First-principles data

cubic SnCsBr3, hole carriers by HSE06 + SOC => Seebeck coefficient at 900 K (doping 1e+18 per cm³) 226 μV/K, Seebeck coefficient at 900 K (doping 1e+19 per cm³) 132 μV/K
Bi2Sr3BaO [I4mm], hole carriers by r2SCAN + SOC (remark: The undoped crystal's own electrons and holes change the coefficient by 10 μV/K or more up to 10¹⁹ per cm³ at 900 K, and the second set's often at heavier doping and lower temperature too. Those values hang on the gap, and on giving electrons and holes the same relaxation time. r2SCAN usually makes a gap too narrow. HSE06 gives these bands a gap of 0.68 eV) => Seebeck coefficient at 900 K (doping 1e+18 per cm³) 191 μV/K, Seebeck coefficient at 900 K (doping 1e+19 per cm³) 311 μV/K, Seebeck coefficient at 900 K (doping 1e+20 per cm³) 143 μV/K, Seebeck coefficient at 900 K (doping 1e+21 per cm³) 58 μV/K
RbScSe2O6 [P6_3mc], electrons as charge carriers by r2SCAN + SOC => Seebeck coefficient at 900 K (doping 1e+18 per cm³) -815 μV/K, Seebeck coefficient at 900 K (doping 1e+19 per cm³) -617 μV/K, Seebeck coefficient at 900 K (doping 1e+20 per cm³) -418 μV/K, Seebeck coefficient at 900 K (doping 1e+21 per cm³) -218 μV/K
Ba2NO6H3 [P-62m], electrons as charge carriers by HSE06 + SOC (remark: The electrons are so heavy that they may hop rather than move in bands, which the calculation assumes) => Seebeck coefficient at 900 K (doping 1e+18 per cm³) -791 μV/K, Seebeck coefficient at 900 K (doping 1e+19 per cm³) -592 μV/K, Seebeck coefficient at 900 K (doping 1e+20 per cm³) -394 μV/K, Seebeck coefficient at 900 K (doping 1e+21 per cm³) -195 μV/K